DFT results

Sc5PS5 in C2/m was studied in DFT-r2SCAN, where its unscreened plasma energy of the conduction electrons equals 3.74 eV, its minimum principal-axis bare plasma energy ħω_p,min equals 3.17 eV, its position of the lowest plasmon resonance equals 1.52 eV, its energy width of the transparent range above the plasmon equals 0.00 eV, its absorptance averaged over the solar spectrum in the opaque limit equals 64 % and its luminous transmittance of a 10 nm thick film equals 77 %. CuEuP in P6<sub>3</sub>/mmc, #194 was studied in DFT-r2SCAN, where its V<sub>zz</sub>(Eu) equals -4.52 ×10²¹ V/m², its η of the EFG at Eu equals 0.00, its absolute value of eQV_zz/h at the europium nucleus equals 98.7 MHz, its highest ν<sub>NQR</sub>(Eu) equals 29.6 MHz, its V<sub>zz</sub>(Cu) equals 9.33 ×10²¹ V/m² and its η of the EFG at Cu equals 0.00. Within DFT-r2SCAN, Co<sub>9</sub>V<sub>2</sub>Zn in P4/mmm, #123 is found to have an imaginary part of the dielectric constant due to interband transitions at 0.5 eV of 68, an imaginary part of the dielectric constant due to interband transitions at 0.75 eV of 55, an imaginary part of the dielectric constant due to interband transitions at 1 eV of 54, an imaginary part of the dielectric constant due to interband transitions at 1.25 eV of 53, an imaginary part of the dielectric constant due to interband transitions at 1.5 eV of 48 and an imaginary part of the dielectric constant due to interband transitions at 2 eV of 39. pyrite-type zinc disulfide was studied in DFT-r2SCAN, where its VB1–VB2 splitting equals 0.00 eV. Ca7RhN6 in Ibam was studied in DFT-r2SCAN, where its Bader volume averaged over Ca sites equals 13.4 Å^3, its Bader volume averaged over Rh sites equals 18.1 Å^3 and its Bader volume averaged over N sites equals 18.7 Å^3. Within DFT-r2SCAN, Rb3Sr2RhO6 in C2/m is found to have a magnetization M of 0.17 μ_B/atom. Within r2SCAN+U, calcium neptunate (CaNpO<sub>4</sub>) in C2/m, #12 is found to have a V/N of 12.8 A^3/atom. Within r2SCAN+rVV10, AgBr<sub>6</sub>Li<sub>2</sub>Sb in R3, #146 is found to have a conduction-band effective mass of 1.20 m_e. Within DFT-r2SCAN, CaH<sub>6</sub>IrNa in F-43m, #216 is found to have a conduction-band effective mass of 0.53 m_e. Sb-121 Mossbauer data on CrO<sub>24</sub>Sb<sub>3</sub>V<sub>6</sub> in R3, #146 was studied in DFT-r2SCAN, where its average Mössbauer isomer shift (IS) referenced to InSb equals 9.11 mm/s. Within DFT-r2SCAN, potassium tetrafluorogallate (KGaF<sub>4</sub>) in Pnma, #62 is found to have a 3p orbital population per K atom (occupied states) of 6.0, an occupied K 3p band centre relative to the VBM of -8.81 eV, a 4s orbital population per Ga atom (occupied states) of 0.4, an occupied Ga 4s band centre relative to the VBM of -4.94 eV, a 4p orbital population per Ga atom (occupied states) of 0.6 and an occupied Ga 4p band centre relative to the VBM of -2.85 eV. Within DFT-HSE06, Ti3Br7Cl in Cm is found to have a largest unsigned sphere-projected magnetic moment among titanium sites of 1.45 Bohr magnetons. VNiSi in P21/m was studied in DFT-r2SCAN, where its Bader volume averaged over V sites equals 10.2 Å^3, its Bader volume averaged over Ni sites equals 12.5 Å^3 and its Bader volume averaged over Si sites equals 13.8 Å^3. Within DFT-r2SCAN, Al<sub>4</sub>MgZn in Cmc2<sub>1</sub>, #36 is found to have a formation energy per atom of 0.03 eV/atom. As<sub>4</sub>BeGe<sub>2</sub>Zn in I-42m, #121 was studied in HSE06+SOC, where its minimum electron effective mass m*<sub>e</sub>,min over all directions equals 0.13 m_e, its conduction-band effective mass along the heaviest axis equals 0.15 m_e, its n-type DOS effective mass equals 0.22 m_e, its effective density of states at the conduction band edge at 300 K equals 2.6e+18 cm⁻³, its effective mass (holes) equals 0.32 m_e and its m<sub>h</sub>* in the lightest direction equals 0.28 m_e. B<sub>3</sub>Mo<sub>3</sub>Ru in Cmcm, #63 was studied in DFT-r2SCAN, where its V/N equals 10.9 A^3/atom.